formula & space group & case & functional & remark & result \\
\hline
[Zr(C$_{6}$H$_{5}$O$_{3}$)(OH)$_{3}$(H$_{2}$O)](aq) & - & distorted octahedral, singlet, ligand bound by 1 carbonyl O and 1 phenolic O; ligand, in any protonation state: maltolate & ωB97M-V/SMD//B3LYP-D4 with no outer waters & - & Zr IAO atomic charge 1.71 e; intrinsic atomic orbital charge on the maltolate ligand -0.42 e; mean IAO fragment charge per hydroxido ligand -0.48 e; net charge on the water ligand from IAO population analysis 0.15 e; max q$_{IAO}$(H) 0.434 e \\
a-InGaZnO (In:Ga:Zn = 1:2:1) & - & O atom (bonded to 1 Ga and 2 Zn; 2.92 Å from the defect) at an O vacancy with one H 3.5 Å away (charge -1; as H on metal; the missing O was bonded to 1 In and 2 Ga; the metals nearest to the vacant site are In at 1.5 Å, Ga at 1.7 Å, In at 2.6 Å, Ga at 2.9 Å and Ga at 3.2 Å) & r2SCAN & not checked against measurements; a learned potential made the glass; metals trap two of the electrons, and in HSE06 such forms are almost never as stable as charge +1; without the cell's charged background, about 0.2 eV higher per unit of positive charge; with the core hole its sign may differ & initial-state O 1s core-level binding energy shift relative to the O average in the defect-free film -0.27 eV; initial-state contribution to the O 1s binding energy shift, referenced to the same atom with no defect present -0.03 eV \\
SiH$_{4}$ on the (10-15) surface of ruthenium precovered with 8.9 oxygen atoms per nm² & - & periodic surface cell of 1.35 square nanometres & rev-vdW-DF2 & the layer rearranges into a higher form than its reference, and a lower one may exist; it may split as it lands; the search may have missed a lower arrangement of the layer & net QTAIM charge on the adsorbate 0.18 e; work function change upon adsorption, ΔΦ -0.13 eV; highest adsorbate normal-mode frequency (harmonic approximation) 2136 1/cm \\
aqueous equilibrium [Cd(C$_{2}$H$_{7}$NO)(H$_{2}$O)$_{4}$]²⁺ + H$_{2}$O ⇌ [Cd(C$_{2}$H$_{7}$NO)(OH)(H$_{2}$O)$_{4}$]⁺ + H⁺ & - & ligand, in any protonation state: ethanolamine & ωB97M-V/SMD//B3LYP-D4 with no outer waters and a literature proton hydration energy & this method missed its lab check; the method's mean absolute error on like measurements is 4.1 log units & acidity constant pK_a at 25 °C 10.8; standard-state reaction Gibbs free energy (25 °C) 61.8 kJ/mol \\
(111) face of germanium with one hydrogen atom chemisorbed on each outermost atom & - & band of the symmetric Hf-N stretch of N bonded to two C and Hf (mixed with the rock of CH3 bonded to N; symmetric N-C stretch of CH3 bonded to N; one mode per cell) at the reacting site after the step Ge-H* + Hf(NMe2)4 → Ge-Hf(NMe2)3* + HNMe2, slab model with a cell area of 1.2 nm² & rev-vdW-DF2 & the product may have lower forms & harm. freq. 525 1/cm \\
N$_{2}$ on the bare (111) surface of bixbyite In$_{2}$O$_{3}$ & - & non-dissociative adsorption, θ = 0.56 nm⁻² & RPBE-D3//r2SCAN+rVV10 & - & adsorption energy E$_{ads}$ (negative = exothermic) -0.18 eV \\
compacted amorphous SiO$_{2}$ & - & reaction Si-O + HCl → Si-Cl + H-O of one molecule with one Si-O bond, at the bond giving the lowest saddle point located & PBE0-D3(BJ) on r2SCAN+rVV10 geometries & barely checked against measurements; the glass is a bond-switching model; probably about 0.2 eV too low, to judge by coupled cluster on molecules; a higher saddle may lie on the way & energy barrier relative to the most stable pre-reaction complex at the bond 0.62 eV \\
Cl:Si$_{0.5}$Ge$_{0.5}$(100)-(2×1) with both atoms of every dimer singly Cl-terminated & - & reacted AlEt3 (split into C4H10AlCl (with Cl from the slab, with no bond to the surface) and C2H5 (on Si)), surface coverage 0.82 nm⁻² & r2SCAN on r2SCAN+rVV10 geometries & one random arrangement of the alloy; other products may be lower & vacuum level (VL) shift due to the adsorbate, referenced to the adsorbate-free surface 0.08 eV \\
amorphous Ga-Zn-O with Ga:Zn = 5:1 & - & Ga atom (with a share of the trapped electrons; neighbours O at 1.95, 1.96, 2.00 and 2.05 Å; nearest metal Ga at 2.46 Å; 1.81 Å from the defect) at an O vacancy (charge 0; the missing O was bonded to 3 Ga and 1 Zn; nearest metals Ga at 1.6 Å, Ga at 1.8 Å, Ga at 2.1 Å, Zn at 2.7 Å and Ga at 3.5 Å) & r2SCAN ΔSCF & not checked against measurements; a learned potential made the glass & E$_{B}$(Ga 2p) − ⟨E$_{B}$(Ga 2p, defect-free film)⟩ -0.46 eV \\
zircon-type HfSiO$_{4}$ & - & hafnium-site antimony, spin-1/2 center with net charge -2 and nearly D$_{2d}$ geometry & HSE06 & this charge is never the stable one & total spin-up minus spin-down population of the Hf atoms 0.07 electrons; total spin-up minus spin-down population of the O atoms 0.43 electrons; total spin-up minus spin-down population of the Sb atoms 0.48 electrons; total spin-up minus spin-down population of the Si atoms 0.03 electrons \\
Se-doped Si$_{3}$Ge (P-4m2, 2.08% of Si sites substituted, 7.5×10²⁰ cm⁻³) & - & ordered alloy, periodic neutral dopants, 2Si+2Ge neighbor site, undoped r2SCAN lattice parameters, site sym. mm2, w/o SOC & r2SCAN & not checked against measurements; another form is close in energy, and other methods may prefer it; its carriers are neither clearly free nor bound & calculated energy gap change due to doping, between the band edges of host character 0.047 eV \\
monoclinic ZrO$_{2}$ & P2$_{1}$/c, monoclinic & zirconium-site technetium, charge 0, spin 3/2, about C1 symmetry, nucleus: O with 1 Tc at 2.02 Å and 2 Zr at 2.12 to 2.18 Å, 2.02 Å from the atom with the most spin & PBEsol on HSE06 geometries & - & ¹⁷O A$_{iso}$ 0.90 MHz; uniaxial hyperfine constant b of the oxygen-17 nucleus (A∥ = a + 2b) 2.80 MHz; ¹⁷O quadrupolar coupling constant C$_{Q}$ -3.38 MHz; site spin magnetisation (Voronoi-cell integration) 0.110 electrons \\
HfZrO4 & Cmmm & K on Zr's site, with the pure elements as reservoirs & r2SCAN with HSE06 band edges & not checked against measurements & E$_{form}$ (E$_{F}$ at midgap) 8.64 eV; preferred defect charge q with the electron chemical potential at mid-gap -3 e \\
As DB (backed by 2 Ga) near the Al$_{2}$O$_{3}$/GaAs(001) interface (As-terminated GaAs) & - & 0.7 Å into the GaAs from interface 1, the upper As-terminated (001) face of GaAs against Al2O3, total charge -1, reaction: As-H + H in a bond of the channel → bare As + H2 & HISS & one path at one site in one model; the bonds that change differ from those named; the H2 is bound to the site; an end point may not be fully relaxed; not checked against measurements & energy of the initial state relative to the neutral dangling bond alone, H2 in the gas and an electron at the conduction edge of GaAs -1.92 eV \\
an extra Ru atom in amorphous WO3 & - & charge +1, Fermi level at mid-gap, mean over cells' lowest sites & PBEsol on r2SCAN geometries & not checked against measurements; a learned potential made the glass; the glass settled further in some cells; charge or spin leaves the guest in some cells & formation energy in the Ru-rich limit (bulk Ru reference) 0.69 eV; formation energy with μ_Ru set to the energy of an isolated Ru atom -7.08 eV \\
pristine rutile TiO$_{2}$(110) & - & Cl atom (bonded to Ti of the surface) of the adsorbed product of the step TiCl4 → TiCl3* + Cl*, surface coverage 0.87 nm⁻² & r2SCAN on r2SCAN+rVV10 geometries & the product may have lower forms & Bader atomic charge q(Cl) in the electronic ground state -0.50 e; Bader charge of Cl with the core hole (hole charge included) 0.11 e; Bader electrons gained by the adsorbate upon core-hole creation (overestimates the charge transfer) 0.32 \\
a-InGaZnO (In:Ga:Zn = 3:1:1) & - & Ga atom (bonded to 5 O; 3.27 Å from the defect) at interstitial H (charge -1; as H on metal; nearest metals Zn at 1.7 Å, In at 1.8 Å, Zn at 2.8 Å, Ga at 3.1 Å and In at 3.2 Å) & r2SCAN & such values missed their lab check; a learned potential made the glass; usually not the lowest form at this charge & ⁷¹Ga NMR quadrupolar coupling parameter C_Q 14.3 MHz; η$_{Q}$ 0.30 \\
Mn in place of an interfacial Al atom in the RuAl(110)/Ti(0001) coincidence cell & - & 1 solute per 1.26 nm², 10:18 surface unit cell match, twist angle 5.3°, Ti strain -2.2% and -4.2% & RPBE & the same calculation in r2SCAN missed its lab check; an idealized interface, with no sites tried inside the Ti; a lower structure may exist; a lower, rearranged form isn't counted; the conductor would break within itself first & Δ(2γ_int) per solute atom in the Rice-Wang model, solute on the RuAl fracture surface (negative = embrittling) -0.08 eV \\
amorphous Ga-Zn-O with Ga:Zn = 1:1 & - & O atom (bonded to 2 Ga and 2 Zn at 1.92 to 2.14 Å) (the lower in coupling of 2 such), undefected host, quenched structure no. 4 & LAK on r2SCAN geometries & such values missed their lab check; a learned potential made the glass & oxygen-17 quadrupolar coupling C_Q 1.54 MHz \\
interstitial H near the interface of amorphous La2O3 on amorphous SiO2 & - & 1.8 Å into the amorphous La2O3 from interface 2, bonded to 1 O at charge +1, bonded to 3 La at charge -1, Fermi level at the VBM of amorphous La2O3, against H2 molecules & HSE06 & one site in one model; includes a wider rearrangement of the stack; not converged with the cell's size; not checked against measurements & E$_{f}$ (q = +1) -2.95 eV \\
monoclinic HfO$_{2}$ & P2$_{1}$/c, monoclinic & interstitial copper atom paired with hafnium-site tin, charge -1, atom: Sn with 6 O at 2.09 to 2.68 Å and 1 Cu at 2.42 Å, part of the defect & HSE06 ΔSCF on r2SCAN geometries & such values missed their lab check, which had only other elements & Sn 3d core-level binding energy shift relative to substitutional Sn on the Hf site in charge state 0 -2.17 eV \\
(0001) surface of β-Si$_{3}$N$_{4}$ with 6.0 F/nm² and 6.0 NH/nm² & - & Al atom (bonded to 3 Cl, and to F of the surface) of intact adsorbed AlCl3, surface coverage 0.67 nm⁻² & r2SCAN ΔSCF on r2SCAN+rVV10 geometries & its lab check passed, but had no case like this; its calibration, in a metal, may not carry over & E$_{B}$(Al 2p3/2) (adsorbate-free surface E$_{vac}$ = 0, calibrated to one experimental line) 81.00 eV \\
the reaction SiHCl3* → SiCl3* + H* on Si-terminated IrSi(011) (axes b < a < c) precovered with 7.6 Cl per nm² & - & 1.57 nm² cell & rev-vdW-DF2 & this method missed its lab check on clean surfaces' barriers; the layer rearranges into a higher form than its reference, and a lower one may exist & activation barrier relative to the adsorbed reactant 1.19 eV; saddle-point energy with respect to the gaseous reactant 0.87 eV; difference in gas-referenced transition-state energy between the covered and clean surfaces (covered − clean) 1.30 eV \\
Ca-Zr co-doped h-BN-like GaN (16.7% Ca, 16.7% Zr of cation sites), constrained to be planar & - & lattice-matched in plane to wurtzite (0001), biaxially strained by -2%, one SQS supercell (Ga$_{32}$Ca$_{8}$Zr$_{8}$N$_{48}$) & HSE06 on r2SCAN+rVV10 geometries & this method missed its lab check & calculated band gap E$_{g}$ (counting any defect levels) 2.6 eV \\